Simulation summary

* CaLaCuGa [F-43m]: r2SCAN number of electrons in occupied 4s states per Ga atom 1.4, centre of gravity of the occupied Ga 4s states with respect to the Fermi energy -5.85 eV, number of electrons in occupied 4p states per Ga atom 2.6, centre of gravity of the occupied Ga 4p states with respect to the Fermi energy -1.22 eV
* HfNi6Ga6 [Immm]: r2SCAN number of electrons in occupied 5d states per Hf atom 3.2, centre of gravity of the occupied Hf 5d states with respect to the Fermi energy -2.91 eV, number of electrons in occupied 3d states per Ni atom 8.8, centre of gravity of the occupied Ni 3d states with respect to the Fermi energy -2.18 eV, number of electrons in occupied 4s states per Ga atom 1.1, centre of gravity of the occupied Ga 4s states with respect to the Fermi energy -7.02 eV
* MgRhSn [P-62m]: r2SCAN number of electrons in occupied 4d states per Rh atom 8.7, centre of gravity of the occupied Rh 4d states with respect to the Fermi energy -2.32 eV, number of electrons in occupied 5s states per Sn atom 1.5, centre of gravity of the occupied Sn 5s states with respect to the Fermi energy -7.81 eV, number of electrons in occupied 5p states per Sn atom 3.0, centre of gravity of the occupied Sn 5p states with respect to the Fermi energy -3.41 eV
* RbMgNiCl6 [C2]: r2SCAN+U+rVV10 number of electrons in occupied 4p states per Rb atom 6.0, band center ε_4p − E_VBM of occupied Rb states -8.66 eV, number of electrons in occupied 3d states per Ni atom 8.2, band center ε_3d − E_VBM of occupied Ni states -3.27 eV, number of electrons in occupied 3p states per Cl atom 5.6, band center ε_3p − E_VBM of occupied Cl states -1.60 eV